Relaxed structures from a DFT study of interstitial H near the interface of HfO2/SiO2 on Si0.5Ge0.5(001) strained to Si

They can include metastable forms and reference structures, such as a clean host or a free molecule. Learned potentials proposed many of the starting structures, and made any amorphous part.

A periodic cell (Ge40H5Hf33O130Si82, net moment 1 μB), relaxed in HSE06:
290
Lattice="10.8885 0 0 0 10.8885 0 1.0953 -0.3708 38.3968" pbc="T T T"
O 2.877 2.713 0.026
O 8.343 8.097 0.077
Si 4.055 3.831 0.179
Si 9.486 9.246 0.158
Si 4.062 9.412 0.234
Si 1.624 1.709 0.282
Si 1.993 7.034 0.25
Si 7.503 1.78 0.444
Si 7.237 6.947 0.36
Si 9.136 3.582 0.452
Si 0.229 8.08 1.447
Si 2.862 0.065 1.5
Ge 5.625 8.2 1.54
Si 8.497 0.014 1.579
Si 5.668 2.72 1.554
Si 3.045 5.461 1.58
Ge 0.095 2.766 1.683
Si 8.336 5.383 1.681
Si 4.28 1.348 2.916
Si 9.791 6.757 2.937
Ge 1.572 9.485 2.884
Ge 1.576 4.167 2.982
Ge 4.344 6.807 3.032
Ge 7.04 9.571 2.952
Ge 9.777 1.284 3.114
Ge 6.963 4.057 3.061
Si 5.607 -0.007 4.348
Si 2.942 2.712 4.303
Si 8.413 8.133 4.292
Si 8.387 2.705 4.417
Si 0.194 5.459 4.41
Si 2.951 8.194 4.354
Ge 0.29 10.803 4.448
Ge 5.669 5.448 4.487
Ge 7.006 1.328 5.756
Ge 1.644 1.373 5.802
Ge 4.227 4.056 5.787
Si 9.75 4.063 5.789
Ge 1.598 6.817 5.755
Ge 7.098 6.833 5.819
Si 4.298 9.518 5.774
Ge 9.706 9.468 5.781
Si 2.981 -0.017 7.192
Si 8.39 -0.004 7.155
Ge 5.641 2.699 7.182
Si 11.088 2.697 7.176
Si 8.427 5.412 7.197
Si 2.948 5.476 7.171
Ge 0.213 8.133 7.209
Si 5.644 8.154 7.172
Ge 1.616 4.074 8.528
Ge 7.061 9.498 8.542
Ge 4.298 1.34 8.635
Si 9.732 1.327 8.558
Ge 7.029 4.07 8.596
Si 4.303 6.787 8.575
Ge 9.735 6.771 8.643
Ge 1.595 9.527 8.605
Ge 5.716 -0.045 10
Si 11.033 -0.044 9.967
Si 8.377 2.65 9.959
Si 2.972 2.778 9.981
Si 5.623 5.418 9.974
Ge 11.165 5.406 10.006
Si 2.978 8.146 9.975
Si 8.392 8.184 10.009
Ge 1.574 1.349 11.241
Ge 9.715 4.032 11.331
Ge 6.993 6.8 11.343
Si 4.324 4.085 11.427
Ge 1.628 6.822 11.426
Ge 4.332 9.487 11.411
Si 9.714 9.513 11.444
Ge 7.074 1.302 11.465
Si 2.975 0.083 12.647
Ge 11.054 2.602 12.712
Si 8.427 5.49 12.672
Si 5.651 2.669 12.794
Si 3.005 5.47 12.822
Si 11.086 8.164 12.799
Si 8.362 -0.111 12.939
Ge 5.682 8.116 12.903
Ge 1.572 4.039 14.009
Ge 7.194 3.998 13.978
Ge 1.647 9.601 14.019
Si 9.718 6.788 14.148
Si 4.292 1.308 14.172
Ge 9.758 1.249 14.285
Ge 4.208 6.86 14.385
Ge 7.028 9.434 14.48
Si 10.913 5.189 15.334
Si 2.681 2.512 15.39
Si 0.591 0.187 15.506
Si 8.705 2.976 15.473
Si 3.265 8.783 15.533
Si 5.075 10.404 15.512
H 5.73 4.349 15.728
Si 8.208 7.694 15.751
O 1.624 1.382 15.914
O 9.827 4.085 15.937
Si 5.622 5.81 15.938
O 7.087 6.529 16.004
H 0.762 5.844 16.434
O 3.091 3.328 16.744
O 8.013 2.343 16.806
H 5.335 -0.016 16.904
O 11.223 10.289 16.917
O 2.495 8.696 17.01
O 8.875 7.994 17.233
O 4.982 5.914 17.435
Si 1.291 9.381 17.877
O 6.414 3.785 18.212
Si 7.753 2.863 18.317
Si 2.578 3.378 18.283
O 10.067 5.918 18.317
O 1.045 3.952 18.378
Si 9.781 7.496 18.498
O 11.202 8.265 18.515
Si 5.224 4.824 18.6
O 9.172 3.524 18.79
O 2.668 1.892 18.887
O 3.767 4.229 19.013
Si 10.49 4.489 18.96
O 1.957 10.257 19.064
O 7.326 1.659 19.296
O 5.869 5.631 19.825
Si 2.069 0.773 19.87
O 9.01 7.753 19.934
O 0.577 1.3 20.248
O 6.655 10.167 20.303
O 10.712 4.718 20.532
Si 7.488 0.666 20.558
O 9.092 0.396 20.703
O 2.941 0.629 21.216
Si 6.394 5.214 21.285
Si 10.368 1.088 21.386
O 7.843 4.563 21.486
Si 9.223 8.018 21.529
Hf 6.033 8.858 21.627
O 5.315 4.156 21.896
O 6.407 6.703 21.949
O 10.413 8.961 21.87
O 7.06 1.288 21.976
O 3.306 5.797 22.032
Hf 9.747 4.515 22.177
O 4.199 8.274 22.241
O 10.051 2.466 22.251
O 7.893 8.623 22.348
O 9.338 6.624 22.408
O 1.601 7.739 22.481
O 2.855 3.196 22.553
Si 3.903 4.404 22.593
O 10.963 0.294 22.671
Si 3.06 7.23 22.721
O 5.453 10.299 22.917
Hf 3.151 1.073 23.132
Hf 0.713 9.263 23.439
O 11.306 4.859 23.499
O 2.599 9.999 23.613
Hf 7.618 6.697 23.707
Hf 6.599 0.903 23.867
O 4.905 1.979 23.928
O 1.579 1.837 24.05
O 3.848 4.644 24.238
O 6.504 5.065 24.189
Hf 10.44 1.567 24.296
O 8.419 2.031 24.345
O 8.884 4.923 24.309
O 3.384 7.254 24.392
O 5.918 7.663 24.443
Hf 1.849 3.855 24.531
Hf 4.475 9.233 24.468
O 11.5 7.864 24.983
Hf 10.457 6.075 25.089
O 8.779 7.504 25.15
O 10.66 10.635 25.076
O 6.243 10.207 25.234
O 3.729 0.365 25.4
Hf 7.525 3.655 25.369
Hf 5.074 5.964 25.352
O 11.022 3.097 25.604
O 1.403 5.519 25.812
O 6.598 1.722 25.874
Hf 4.563 2.227 26.054
O 2.729 3.024 26.236
O 5.61 4.047 26.287
Hf 2.186 7.355 26.35
O 3.737 8.813 26.366
O 6.74 6.293 26.685
O 3.783 6.071 26.86
O 8.631 9.803 26.876
O 9.818 6.03 26.963
Hf 6.845 -0.214 27.099
Hf 8.33 7.618 27.145
Hf 10.554 10.454 27.128
O 1.479 0.798 27.197
O 1.305 9.145 27.213
O 8.016 3.784 27.262
Hf 3.045 10.503 27.25
O 9.955 1.483 27.382
Hf 0.961 2.736 27.506
O 4.721 0.92 27.683
O 6.532 8.847 27.901
Hf 6.542 4.943 28.253
O 1.969 6.932 28.41
O 9.998 7.965 28.377
O 7.289 1.166 28.525
O 10.415 3.936 28.547
Hf 8.902 2.521 28.723
O 2.271 3.814 28.657
O 4.938 3.7 28.816
Hf 3.402 5.499 28.834
O 8.055 6.197 28.904
Hf 9.986 5.879 29.096
O 5.246 6.419 29.191
O 2.8 9.743 29.21
O 10.657 10.355 29.21
Hf 0.861 8.535 29.319
Hf 5.628 1.905 29.547
O 0.957 1.892 29.696
Hf 5.801 8.355 29.732
O 7.33 3.487 29.756
O 5.437 10.503 29.986
O 3.763 1.526 30.236
Hf 2.395 2.993 30.537
O 11.101 6.955 30.455
O 9.303 1.89 30.609
O 2.929 5.127 30.716
O 7.413 8.231 30.713
Hf 10.93 0.506 30.921
Hf 3.642 10.385 30.86
O 9.579 4.664 31.099
O 4.445 8.499 31.232
O 0.937 9.375 31.225
O 5.891 2.508 31.586
Hf 7.967 3.253 31.743
O 1.983 0.859 31.938
O 1.104 3.701 31.998
Si 10.623 4.505 32.308
Si 7.752 8.421 32.277
O 3.55 3.403 32.396
O 7.113 4.935 32.428
O 9.21 7.861 32.536
Hf 11.199 7.877 32.482
O 9.916 0.109 32.611
O 2.437 7.227 32.6
O 7.502 9.966 32.653
Hf 2.555 5.201 32.794
Si 4.865 2.611 32.853
O 7.851 1.717 32.973
O 11.28 5.822 32.955
O 3.253 9.852 33.033
O 6.548 7.604 33.095
O 4.286 1.132 33.214
Si 8.449 0.257 33.259
Si 2.78 0.484 33.325
O 4.774 5.967 33.282
Hf 4.097 7.966 33.298
O 9.822 3.582 33.411
Si 6.421 5.955 33.434
O 5.464 3.317 34.193
O 11.225 8.716 34.279
O 1.956 0.783 34.641
O 2.485 5.212 34.752
O 7.23 5.855 34.846
O 8.306 0.067 34.879
Si 10.031 3.427 35.071
O 3.465 7.625 35.154
O 11.553 2.874 35.424
O 8.837 2.499 35.596
O 9.68 4.905 35.6
O 9.308 7.455 35.594
O 3.525 2.526 35.672
Si 5.15 2.785 35.718
Si 10.801 8.133 35.712
O 6.239 1.564 35.839
Si 1.998 1.942 35.781
Si 8.534 6.051 35.805
Si 2.493 6.459 35.774
Si 7.85 1.238 35.889
O 11.877 6.983 36.066
O 5.484 3.771 36.974
O 10.857 9.201 36.964
O 1.92 1.224 37.229
O 2.915 5.88 37.232
O 7.925 5.953 37.304
O 8.171 0.772 37.389
H 5.76 9.585 37.385
H 10.7 3.62 37.512
O 4.031 7.928 38.229

A periodic cell (Ge80H9Hf66O260Si164, charge +1), relaxed in HSE06:
579
Lattice="10.8885 10.8885 0 -10.8885 10.8885 0 1.0953 -0.3708 38.3968" pbc="T T T"
O -8.034 13.607 0.026
O 2.855 13.607 0.025
O -2.565 8.099 0.078
Si -1.424 9.251 0.147
O -2.564 18.987 0.078
Si -1.423 20.138 0.147
Si 1.972 7.039 0.24
Si -6.852 9.422 0.233
Si 4.037 9.423 0.232
Si -6.856 14.726 0.169
Si 4.033 14.725 0.168
Si 1.971 17.926 0.24
Si 1.602 1.714 0.273
Si 1.602 12.602 0.273
Si -1.777 3.594 0.448
Si -3.67 6.948 0.351
Si -3.41 12.674 0.44
Si 7.478 12.674 0.437
Si -1.777 14.483 0.45
Si -3.67 17.836 0.352
Si 0.209 8.089 1.443
Si 0.209 18.977 1.442
Ge -5.284 8.208 1.531
Ge 5.604 8.209 1.531
Si -8.053 10.961 1.502
Si 2.836 10.962 1.503
Si 3.018 5.465 1.576
Si -2.418 10.907 1.574
Si 8.471 10.908 1.573
Si -5.244 13.62 1.554
Si 5.645 13.619 1.551
Si 3.018 16.353 1.575
Ge 0.071 2.777 1.672
Si -2.578 5.389 1.688
Ge 0.072 13.666 1.673
Si -2.578 16.277 1.69
Si -1.122 6.769 2.931
Ge -9.348 9.496 2.884
Ge 1.541 9.497 2.884
Ge -3.876 9.579 2.947
Ge 7.012 9.58 2.947
Si -6.635 12.249 2.911
Si 4.255 12.25 2.91
Si -1.122 17.658 2.932
Ge 1.546 4.176 2.978
Ge -6.577 6.822 3.019
Ge 4.311 6.824 3.02
Ge 1.547 15.064 2.978
Ge -1.141 1.3 3.103
Ge -3.964 4.071 3.065
Ge -1.139 12.188 3.104
Ge -3.963 14.961 3.068
Si -2.502 8.143 4.294
Si -5.308 10.894 4.343
Si 5.582 10.897 4.344
Si -7.975 13.611 4.304
Si 2.916 13.611 4.305
Si -2.501 19.035 4.294
Si -2.533 2.718 4.415
Si 0.164 5.47 4.407
Si -7.969 8.205 4.356
Si 2.92 8.207 4.357
Ge -10.632 10.819 4.444
Ge 0.258 10.82 4.446
Si -2.532 13.606 4.417
Si 0.165 16.36 4.407
Ge -5.262 5.467 4.487
Ge 5.627 5.471 4.49
Si -1.171 4.079 5.784
Ge 4.186 4.078 5.792
Ge -3.824 6.845 5.818
Ge 1.569 6.824 5.753
Ge 7.063 6.853 5.821
Si -6.618 9.533 5.768
Ge -1.211 9.485 5.782
Si 4.271 9.537 5.769
Ge 9.676 9.487 5.784
Ge -3.908 12.221 5.755
Ge 6.979 12.226 5.756
Ge -9.279 12.274 5.801
Ge 1.614 12.273 5.802
Si -1.168 14.968 5.785
Ge 4.188 14.965 5.795
Ge 1.57 17.712 5.755
Si 0.163 2.714 7.177
Si -2.494 5.424 7.199
Si 2.898 5.484 7.193
Ge 0.186 8.145 7.208
Si -5.276 8.172 7.175
Si 5.615 8.186 7.182
Si -7.939 10.884 7.19
Si -2.533 10.891 7.168
Si 2.956 10.888 7.195
Si 8.357 10.898 7.169
Ge -5.275 13.606 7.171
Si 0.169 13.605 7.177
Ge 5.619 13.612 7.178
Si -2.492 16.318 7.194
Si 2.9 16.374 7.196
Ge 0.187 19.036 7.207
Ge -3.89 4.09 8.605
Ge 1.548 4.093 8.56
Si -6.613 6.801 8.575
Ge -1.189 6.789 8.641
Si 4.272 6.807 8.568
Ge -9.321 9.541 8.604
Ge -3.861 9.505 8.562
Ge 1.569 9.541 8.6
Ge 7.021 9.531 8.573
Si -1.186 12.235 8.554
Si 9.696 12.24 8.562
Ge -6.623 12.255 8.621
Ge 4.27 12.262 8.627
Ge -3.891 14.978 8.59
Ge 1.556 14.979 8.565
Ge -1.192 17.682 8.641
Si 2.933 2.789 9.98
Si 5.594 5.44 9.97
Si -7.937 8.157 9.974
Si -2.531 8.178 10.029
Si 2.953 8.159 9.974
Si 8.362 8.199 10.022
Ge -5.219 10.868 10.001
Si 0.117 10.861 9.957
Ge 5.687 10.91 10.03
Si 11.004 10.863 9.959
Si -2.541 13.566 9.958
Si 8.35 13.569 9.978
Si 2.948 13.688 9.992
Ge 0.203 16.32 10.047
Si 5.597 16.331 9.988
Ge 0.194 5.418 10.052
Ge 1.546 1.356 11.236
Ge 1.553 12.245 11.224
Ge -1.261 4.06 11.411
Si 4.29 4.109 11.413
Ge -3.916 6.793 11.383
Ge 1.595 6.838 11.42
Ge 6.955 6.815 11.354
Ge -6.585 9.499 11.409
Si -1.197 9.525 11.429
Ge 4.3 9.519 11.396
Si 9.688 9.537 11.44
Ge -1.249 14.934 11.391
Si 4.302 14.997 11.441
Ge 1.599 17.727 11.43
Ge -3.833 12.211 11.451
Ge 7.042 12.263 11.509
Si -7.963 10.962 12.642
Si 2.93 10.974 12.646
Ge 0.159 2.623 12.702
Ge 0.174 13.514 12.698
Si -2.59 5.457 12.816
Si 2.963 5.474 12.815
Si 0.165 8.17 12.796
Si -5.308 13.545 12.781
Si -2.549 16.414 12.765
Si 2.987 16.39 12.825
Si 0.177 19.076 12.796
Ge -5.216 8.155 12.906
Ge 5.685 8.185 12.891
Si -2.547 10.799 12.913
Si 8.353 10.826 12.927
Si 5.627 13.634 12.874
Ge 1.545 4.057 14.022
Ge -9.27 9.603 14.042
Ge 1.619 9.593 14.019
Ge 1.566 14.947 14.009
Ge -3.726 14.783 14.051
Si -1.199 6.81 14.155
Ge -1.099 12.114 14.231
Si -6.646 12.183 14.159
Si 4.25 12.205 14.151
Si -1.168 17.707 14.169
Ge 4.158 6.934 14.324
Ge 9.755 12.169 14.267
Ge 6.963 15.006 14.312
Ge 4.21 17.765 14.386
Ge -3.855 9.494 14.475
Ge 7.036 9.505 14.479
H -4.813 15.433 15.226
Si 0 5.215 15.345
Si 0.021 16.086 15.341
Si 2.651 2.512 15.383
Si 2.643 13.387 15.382
Si 0.562 0.195 15.524
Si -2.193 2.974 15.496
Si -7.624 8.788 15.534
Si 3.259 8.825 15.533
Si -5.822 10.428 15.511
Si 5.068 10.451 15.51
Si 0.576 11.051 15.521
Si -2.108 13.783 15.507
Si -5.04 5.765 15.664
Si 5.677 5.978 15.812
Si -2.621 7.812 15.774
Si 8.271 7.81 15.765
O 1.588 1.399 15.922
O -1.08 4.104 15.936
O 1.573 12.274 15.914
O -1.069 14.973 15.928
O 7.105 6.677 16.022
O -3.822 6.762 16.087
H 0.754 5.862 16.439
H 0.754 16.735 16.446
O 3.113 3.308 16.726
O 3.077 14.185 16.724
O -2.748 13.1 16.829
O 8.154 13.107 16.832
O 0.337 10.259 16.928
H -5.573 10.918 16.896
H 5.318 10.918 16.902
O 0.337 21.169 16.931
O 2.516 8.693 17.009
O 2.505 19.576 17.009
O 5.133 16.292 17.073
O 5.033 5.652 17.238
O -1.918 8.055 17.24
O -1.966 18.933 17.253
Si 1.311 9.366 17.891
Si 1.307 20.263 17.885
O -4.411 14.555 18.104
Si 2.608 3.355 18.271
O -0.817 5.899 18.32
Si 7.872 13.611 18.345
Si -3.058 13.673 18.318
Si 2.598 14.257 18.272
O 6.488 14.443 18.26
O -0.824 16.804 18.316
O 1.093 3.968 18.373
O 1.076 14.862 18.375
Si 5.299 4.695 18.521
Si -1.063 7.486 18.511
O 0.375 8.226 18.541
Si 5.32 15.534 18.477
Si -1.08 18.387 18.52
O 0.35 19.135 18.53
O -1.638 3.466 18.803
O -1.67 14.391 18.778
O -8.209 12.759 18.867
O 2.675 12.776 18.883
O 3.834 4.173 18.98
Si -0.357 4.479 18.97
O 3.828 15.086 18.954
Si -0.371 15.382 18.966
O -8.903 10.243 19.062
O 1.984 10.254 19.056
O 7.477 12.385 19.289
O -3.517 12.508 19.314
O -4.951 5.583 19.638
O 5.956 5.552 19.705
O -1.852 7.748 19.928
Si -8.801 11.649 19.868
Si 2.085 11.655 19.87
O -1.855 18.644 19.944
O 0.589 1.28 20.229
O 0.588 12.172 20.237
O -4.219 10.134 20.292
O 6.688 10.076 20.309
O -0.135 4.711 20.537
O -0.158 15.606 20.534
Si 7.554 11.436 20.583
Si -3.371 11.504 20.571
O -1.768 11.233 20.704
O 9.151 11.158 20.765
Si -4.484 5.208 21.147
O -7.925 11.507 21.206
O 2.961 11.5 21.206
Si -4.48 16.072 21.215
Si -0.481 1.043 21.39
O -3.04 4.554 21.404
Si -0.502 11.95 21.381
Si -1.661 8 21.526
O -3.039 15.414 21.451
Si -1.665 18.89 21.546
Hf -4.862 8.835 21.618
Hf 6.021 8.813 21.651
O -4.483 6.685 21.833
O -5.587 15.042 21.824
O 5.308 15.065 21.782
O 6.407 6.67 21.874
O -0.487 8.954 21.885
O -0.49 19.838 21.916
O 3.284 5.776 22.008
O -3.801 12.134 21.98
O 7.098 12.099 21.971
O 3.285 16.67 21.999
O -0.838 2.426 22.229
Hf -1.149 4.478 22.156
O 4.173 8.246 22.196
O -6.7 8.252 22.201
O -0.836 13.329 22.233
Hf -1.141 15.375 22.173
O -3.001 8.586 22.339
O -1.546 6.592 22.38
O 7.887 8.58 22.371
O -1.552 17.479 22.391
O 2.863 3.171 22.528
O 1.581 7.716 22.479
O 2.882 14.058 22.515
Si 3.915 15.281 22.537
O 1.594 18.613 22.473
Si 3.902 4.387 22.558
O 0.163 0.287 22.67
Si 3.043 7.209 22.703
O 0.106 11.17 22.665
Si 3.054 18.101 22.697
O -5.441 10.281 22.909
O 5.426 10.283 22.915
Hf -7.73 11.945 23.13
Hf 3.17 11.944 23.123
Hf 0.712 9.249 23.443
O 0.411 4.824 23.477
O 0.422 15.721 23.482
Hf 0.725 20.134 23.453
Hf -3.283 6.66 23.649
O -8.27 9.975 23.61
O 2.603 9.978 23.606
Hf -3.273 17.557 23.681
Hf -4.287 11.762 23.87
Hf 6.605 11.755 23.866
O -5.975 12.852 23.916
O 4.924 12.852 23.914
O 1.595 12.718 24.032
O 1.598 1.831 24.059
O 3.855 4.628 24.204
O -4.39 5.037 24.151
O 3.864 15.517 24.187
O -4.388 15.929 24.163
Hf -0.434 1.554 24.29
O -2.009 4.887 24.264
Hf -0.437 12.443 24.289
O -2.462 12.895 24.339
O 8.427 12.894 24.332
O -2.003 15.78 24.285
O 3.377 7.24 24.373
O -4.975 7.634 24.375
O 5.907 7.642 24.382
O 3.384 18.125 24.369
Hf 1.856 3.845 24.518
Hf -6.415 9.213 24.456
Hf 4.46 9.219 24.466
Hf 1.869 14.73 24.507
O 0.596 7.847 24.98
O 0.609 18.729 24.985
Hf -0.441 6.053 25.058
O -2.133 7.461 25.107
O -0.222 10.623 25.065
O 10.66 10.621 25.065
Hf -0.43 16.936 25.077
O -2.118 18.357 25.128
O -4.647 10.178 25.229
O 6.242 10.176 25.229
Hf 5.07 5.946 25.328
Hf 7.524 14.519 25.344
Hf 5.073 16.831 25.32
O -7.157 11.243 25.391
O 3.734 11.237 25.386
Hf -3.366 14.52 25.351
O 0.134 3.083 25.593
O 0.143 13.973 25.587
O 1.397 5.505 25.787
O 1.41 16.386 25.792
O -4.291 12.589 25.866
O 6.605 12.584 25.865
Hf -6.327 13.1 26.049
Hf 4.569 13.097 26.046
O 2.733 3.02 26.227
O 2.74 13.902 26.215
Hf 2.176 7.335 26.339
O -5.279 14.92 26.263
O 5.612 14.915 26.254
Hf 2.188 18.222 26.34
O -7.151 8.794 26.353
O 3.731 8.793 26.36
O -4.161 6.281 26.656
O 6.73 6.284 26.659
O 3.777 6.051 26.838
O 3.787 16.936 26.837
O -1.079 6.012 26.932
O -2.257 9.782 26.85
O 8.633 9.782 26.859
O -1.07 16.898 26.948
Hf -2.562 7.596 27.111
Hf 8.33 7.599 27.127
Hf -0.339 10.44 27.118
Hf 10.553 10.439 27.121
Hf -4.042 10.655 27.093
Hf 6.848 10.655 27.093
O 1.481 0.785 27.183
O -2.876 3.768 27.238
O 1.303 9.134 27.201
Hf -7.845 10.485 27.24
Hf 3.041 10.487 27.243
O 1.48 11.676 27.183
O -2.875 14.658 27.244
O 1.307 20.02 27.201
O -0.934 1.468 27.372
O -0.935 12.359 27.366
Hf 0.96 2.722 27.495
Hf 0.961 13.613 27.489
O -6.17 11.794 27.676
O 4.719 11.791 27.673
O -4.355 8.829 27.89
O 6.534 8.829 27.892
Hf -4.35 4.93 28.226
Hf -4.351 15.819 28.231
O -0.89 7.947 28.349
O 1.963 6.914 28.395
O 1.973 17.803 28.395
O -0.888 18.835 28.36
O -0.478 3.926 28.53
O -3.599 12.039 28.515
O 7.287 12.039 28.516
O -0.475 14.812 28.534
O 2.268 3.799 28.648
O 2.272 14.682 28.643
Hf -1.988 13.397 28.71
Hf 8.898 13.398 28.709
Hf 3.4 5.483 28.819
O -5.952 14.573 28.791
O 4.938 14.571 28.785
Hf 3.404 16.368 28.818
O -2.838 6.187 28.874
O -2.838 17.075 28.88
Hf -0.907 5.87 29.075
Hf -0.906 16.754 29.085
O -5.643 6.402 29.174
O 5.243 6.404 29.173
O -8.091 9.73 29.2
O 2.793 9.73 29.201
O -0.242 10.34 29.197
O 10.653 10.339 29.198
Hf 0.854 8.522 29.305
Hf 0.861 19.408 29.307
Hf -5.263 12.782 29.534
Hf 5.625 12.782 29.533
O 0.952 1.879 29.683
Hf -5.089 8.338 29.72
Hf 5.797 8.34 29.721
O 0.949 12.766 29.683
O -3.563 14.365 29.74
O 7.325 14.366 29.738
O -5.453 10.489 29.972
O 5.432 10.489 29.973
O -7.127 12.405 30.226
O 3.76 12.404 30.224
O 0.201 6.947 30.44
O 0.21 17.831 30.443
Hf 2.387 2.979 30.528
Hf 2.385 13.866 30.527
O -1.593 12.769 30.597
O 9.297 12.769 30.595
O 2.927 5.116 30.703
O -3.479 8.218 30.706
O 7.408 8.219 30.705
O 2.927 16 30.7
Hf -7.247 10.374 30.847
Hf 3.639 10.374 30.848
Hf 0.032 11.383 30.911
Hf 10.923 11.383 30.91
O -1.318 4.655 31.083
O -1.318 15.545 31.085
O -6.446 8.487 31.221
O 4.44 8.488 31.221
O 0.927 9.366 31.212
O 0.93 20.253 31.213
O -5.005 13.392 31.574
O 5.883 13.392 31.573
Hf -2.931 14.134 31.73
Hf 7.959 14.135 31.728
O 1.976 0.853 31.926
O 1.975 11.742 31.925
O 1.095 3.694 31.985
O 1.095 14.583 31.985
Si -0.274 4.499 32.294
Si -3.144 8.413 32.271
Si 7.745 8.413 32.269
Si -0.274 15.387 32.296
O 3.54 3.395 32.388
O -3.782 4.927 32.42
O 3.539 14.281 32.387
O -3.782 15.815 32.421
O -1.687 7.851 32.531
Hf 0.301 7.87 32.471
O -1.685 18.739 32.527
Hf 0.303 18.758 32.471
O 2.428 7.221 32.588
O -3.393 9.957 32.647
O 7.496 9.957 32.646
O -0.98 10.991 32.603
O 9.909 10.991 32.601
O 2.43 18.108 32.587
Hf 2.546 5.195 32.782
Si -6.031 13.494 32.842
Si 4.857 13.493 32.84
Hf 2.547 16.082 32.781
O 0.383 5.815 32.941
O 0.384 16.703 32.943
O -7.641 9.846 33.02
O 3.245 9.846 33.021
O -3.045 12.599 32.962
O 7.844 12.599 32.959
O -4.35 7.595 33.087
O 6.54 7.596 33.087
Si 8.441 11.14 33.249
O -6.609 12.015 33.207
O 4.279 12.014 33.206
O 4.765 5.96 33.273
Hf -6.798 7.959 33.285
Hf 4.089 7.96 33.287
Si -2.448 11.14 33.251
Si -8.115 11.366 33.313
Si 2.773 11.367 33.313
O 4.765 16.847 33.271
O -1.075 3.579 33.4
Si -4.477 5.946 33.424
Si 6.412 5.947 33.425
O -1.075 14.467 33.401
O -5.436 14.203 34.183
O 5.452 14.203 34.182
O 0.325 8.711 34.269
O 0.325 19.6 34.269
O 1.948 0.779 34.629
O 1.947 11.669 34.629
O 2.472 5.21 34.742
O 2.473 16.097 34.741
O -3.671 5.848 34.839
O -3.671 16.737 34.84
O -2.595 10.955 34.873
O 8.295 10.955 34.871
Si -0.869 3.425 35.058
O 3.453 7.622 35.145
Si -0.87 14.313 35.06
O 3.454 18.51 35.144
O 0.651 2.87 35.419
O 0.651 13.76 35.42
O -1.22 4.903 35.591
O -1.594 7.454 35.589
O -2.064 13.387 35.59
O 8.824 13.388 35.589
O -1.221 15.791 35.593
O -1.594 18.341 35.589
O 3.512 2.524 35.667
Si -0.101 8.13 35.7
O 3.512 13.412 35.667
Si -5.753 13.674 35.706
Si 5.135 13.673 35.705
Si -0.1 19.018 35.7
Si 1.985 1.938 35.768
Si -2.367 6.047 35.795
Si 2.479 6.459 35.761
O -4.663 12.454 35.832
O 6.226 12.453 35.831
Si 1.985 12.827 35.769
Si -2.367 16.936 35.795
Si 2.48 17.346 35.76
Si -3.053 12.128 35.88
Si 7.836 12.128 35.878
O 0.975 6.983 36.061
O 0.976 17.871 36.059
O -0.05 9.2 36.955
O -5.424 14.659 36.967
O 5.464 14.659 36.966
O -0.049 20.087 36.955
O 1.905 1.222 37.219
O 2.899 5.884 37.225
O 1.905 12.11 37.22
O 2.899 16.772 37.224
O -2.975 5.951 37.297
O -2.975 16.84 37.298
H -5.16 9.602 37.385
H 5.73 9.602 37.384
O -2.739 11.668 37.386
O 8.15 11.668 37.383
H -0.216 3.65 37.513
H -0.216 14.539 37.515
O -6.879 7.935 38.228
O 4.01 7.935 38.228
